Calculated properties

formula & symmetry & system & functional & remark & result \\
\hline
PtInGa & F-43m & (110) surface, 6.5 Å film & revPBE & - & density of states within about 0.2 eV of the Fermi level 0.596 states/eV per atom \\
La3Pb7 (100) surface & #65 & 9.5 Å thick & PBE+rVV10L & doubtful & density of states within about 0.2 eV of the Fermi level 0.610 states/eV per atom \\
WC-type tantalum(IV) carbide (11-20) surface & #187 & 9.1 Å thick & PBE & - & density of states within about 0.2 eV of the Fermi level 0.543 states/eV per atom \\
elemental rhodium (001) surface & - & 9.6 Å thick & PBE & - & density of states within about 0.2 eV of the Fermi level 1.606 states/eV per atom \\
θ-Al2Cu & I4/mcm & (100) surface, 5.9 Å film & AM05 & - & density of states within about 0.2 eV of the Fermi level 0.406 states/eV per atom \\
NiFe & - & (110) film, parent-cubic {100} orientation, thickness of about 9 Å, with replacement of the outermost iron by copper & optB86b-vdW & - & density of states within about 0.2 eV of the Fermi level 0.888 states/eV per atom; spin polarisation near the Fermi level -57.03 %; largest spin moment on one atom 2.732 μB \\
HfWO4 (101) surface & #123 & 5.7 Å thick & PBE & - & density of states within about 0.2 eV of the Fermi level 0.638 states/eV per atom \\
Cu2Sb-type diiron arsenide (100) surface & - & 5.5 Å thick & r2SCAN+rVV10 & - & density of states within about 0.2 eV of the Fermi level 0.489 states/eV per atom; spin polarisation near the Fermi level -31.31 %; largest spin moment on one atom 2.859 μB \\
alpha-calcium metal & - & - & r2SCAN & - & density of states within about 0.2 eV of the Fermi level 1.196 states/eV per atom; mean Fermi velocity 4.626 10⁵ m/s \\
Ta2AsP (11-20) surface & #187 & 10.0 Å thick & PBEsol & - & density of states within about 0.2 eV of the Fermi level 0.554 states/eV per atom \\
orthorhombic ruthenium diboride (100) surface & - & 4.3 Å thick & PBEsol & - & density of states within about 0.2 eV of the Fermi level 0.454 states/eV per atom \\
PdNb2S3Se3 & #8 & sheet, 1L & PBE+D3(BJ) & - & density of states within about 0.2 eV of the Fermi level 0.181 states/eV per atom \\